Computed values

PBE run on Li2InPb [Fm-3m], (001) in-plane biaxial strain of +2% finished: volume = 21.7 Å3/atom
B3LYP run on zirconium silicate (ZrSiO4) [F-43m], P = 5 GPa finished: calculated band gap E_g = 6.68 eV; vs measured: ZrSiO4 (amorphous) at ambient pressure: band gap = 6.0 eV
PBEsol run on SrPbZr2O6 [I-42m] finished: E_form = -2.99 eV/atom
PBEsol run on rock-salt LiBr [Fm-3m], at 20 GPa finished: unit cell dimension a = 4.843 Å, density = 5.077 g/cm³, mean nearest-neighbor separation = 2.422 Å, min. Li–1NN distance = 2.422 Å, maximum first-shell bond length around lithium = 2.422 Å, (V − V_0)/V_0 = -28.25 %; vs measured: LiBr (Fm-3m) at ambient pressure: a = 5.49 Å (298 K), density = 3464 kg/m³ (298 K)
PBEsol run on LaYFe2O6 [P4/mmm] finished: total magnetic moment per atom = 0.58 μ_B/atom
rigid-ion Morse (force field) run on Ba2SrZr2SnO9 [P3m1], P = 16 GPa finished: volume = 13.3 Å3/atom
LDA run on Sn3MoSe4Te4 [P3m1] finished: near-Fermi-level density of states (DOS, window half-width ≈ 0.4 eV) = 0.516 states/eV per atom
optB88-vdW run on copper gallium oxide (CuGaO2) [I4mm], P = 16 GPa finished: mean carrier speed at the Fermi energy = 6.126 10⁵ m/s
LDA+U run on CrFeO3 [R3c], (0001) in-plane biaxial strain of +1% finished: total magnetic moment per atom = 0.00 μ_B/atom
PBE run on silicon carbide (SiC) [Pmm2], (100) in-plane biaxial strain of +4.5% finished: near-Fermi-level density of states (DOS, window half-width ≈ 0.4 eV) = 0.180 states/eV per atom
PBE run on In2NiSn [P3m1] finished: density = 7.393 g/cm³, mean nearest-neighbor separation = 2.822 Å, unit cell dimension a = 3.393 Å, unit-cell parameter c = 9.168 Å, mean distance between the nickel site and the 6 closest atoms = 2.647 Å
PBEsol run on PtSSe, 2D sheet finished: mean nearest-neighbor separation = 2.414 Å, thickness excluding van der Waals radii = 2.699 Å, unit cell dimension a = 3.612 Å, lattice parameter b = 18.78 Å, mean distance between the platinum site and the 6 closest atoms = 2.437 Å